crystal, case, method, remark, mean energy of the majority-spin Ti d level in the conduction band (above the valence band edge) [eV], bottom of the majority-spin Ti d level in the conduction band (above the valence band edge) [eV], top of the majority-spin Ti d level in the conduction band (above the valence band edge) [eV], filling of the majority-spin Ti d level in the conduction band [%], share on Ti of the majority-spin Ti d level in the conduction band [%]
β-Ga2O3 (C2/m) with Ti on 8.33% of the Ga sites (3.2×10²¹ cm⁻³), "periodic array of neutral dopants, site beside 6 O, at the undoped r2SCAN lattice, no spin-orbit coupling", HSE06 on r2SCAN geometries, not checked against measurements, 6.32, 6.07, 6.62, 0.0, 79